DFT results

PBE0-D3(BJ)//ωB97X-D3(BJ) run on gas-phase dissociative ionization e⁻ + iPrNH2 → (CH3)2CNH2 + H⁺ + 2 e⁻, parent molecule: isopropylamine finished: thermochemical threshold at 0 K = 17.24 eV
ωB97M-V//ωB97X-D3(BJ) run on gas-phase dissociative ionization e⁻ + WF6(NMe3) → WF6⁺ + NMe3 + 2 e⁻ (remark: not checked against measurements) finished: thermochemical threshold at 0 K = 14.28 eV
PBE0-D3(BJ)//ωB97X-D3(BJ) run on gas-phase dissociative ionization e⁻ + Ta(NtBu)Cl3 → TaCl3 + NtBu⁺ (rearranged) + 2 e⁻ (remark: not checked against measurements; a ground state's spin is unsure) finished: thermochemical threshold at 0 K = 12.10 eV
PBE0-D3(BJ)//ωB97X-D3(BJ) run on dissociative electron attachment to gas-phase CrCl yielding Cl⁻ and Cr (remark: not checked against measurements) finished: thermochemical threshold at 0 K = 0.24 eV
CCSD(T)//ωB97X-D3(BJ) run on OH⁻ formation from H3PO3 by gas-phase DEA with loss of neutral HOPHO, parent molecule: phosphonic acid (remark: not checked against measurements) finished: thermochemical threshold at 0 K = 3.33 eV
CCSD(T)//ωB97X-D3(BJ) run on the gas-phase dissociative electron attachment e⁻ + SnFI3 → SnI3⁻ + F (remark: not checked against measurements) finished: thermochemical threshold at 0 K = 0.63 eV
r2SCAN-D4//ωB97X-D3(BJ) run on gas-phase dissociative electron attachment e⁻ + CoMe → Co⁻ + CH3 (remark: not checked against measurements) finished: thermochemical threshold at 0 K = 1.45 eV
B2GP-PLYP-D3(BJ)//ωB97X-D3(BJ) run on SH⁻ formation from Sb(SH)3 by gas-phase DEA with loss of neutral Sb(SH)2 (remark: not checked against measurements) finished: thermochemical threshold at 0 K = 0.34 eV
r2SCAN-D4//ωB97X-D3(BJ) run on gas-phase dissociative electron attachment e⁻ + HfCp2Cl → HfCpCl⁻ + Cp (remark: not checked against measurements) finished: thermochemical threshold at 0 K = 3.80 eV
r2SCAN-D4//ωB97X-D3(BJ) run on the gas-phase dissociative electron attachment e⁻ + CH3Br → CH3⁻ + Br (remark: not checked against measurements) finished: thermochemical threshold at 0 K = 2.95 eV
PBE0-D3(BJ)//ωB97X-D3(BJ) run on gas-phase ion-pair formation e⁻ + c-C4H2F6 → C4H2F5⁺ (SMILES F[C]1CC(F)(F)C1(F)F) + F⁻ + e⁻, parent molecule: 1,1,2,2,3,3-hexafluorocyclobutane (remark: not checked against measurements) finished: thermochemical threshold at 0 K = 10.60 eV
PBE0-D3(BJ)//ωB97X-D3(BJ) run on loss of O⁻ from Zr(O)H on gas-phase electron attachment to leave neutral ZrH (remark: not checked against measurements; a ground state's spin is unsure) finished: thermochemical threshold at 0 K = 6.34 eV
B2GP-PLYP-D3(BJ)//ωB97X-D3(BJ) run on the gas-phase dissociative electron attachment e⁻ + SnCl4(NHMe2) → SnCl4⁻ + HNMe2 (remark: not checked against measurements) finished: thermochemical threshold at 0 K = -1.57 eV
r2SCAN-D4//ωB97X-D3(BJ) run on the gas-phase dissociative electron attachment e⁻ + RhCp(CO)(py) → RhCp(CO)⁻ + pyridine, py: pyridine (remark: not checked against measurements) finished: thermochemical threshold at 0 K = -0.02 eV
r2SCAN-D4//ωB97X-D3(BJ) run on gas-phase ion-pair formation e⁻ + Si(OMe)3(OAc) → Si(OMe)3⁺ + OAc⁻ + e⁻ (remark: not checked against measurements) finished: thermochemical threshold at 0 K = 8.26 eV
CCSD(T)//ωB97X-D3(BJ) run on the gas-phase dissociative ionization e⁻ + TaO(OH)3 → TaO(OH)2⁺ + OH + 2 e⁻ (remark: not checked against measurements) finished: thermochemical threshold at 0 K = 13.26 eV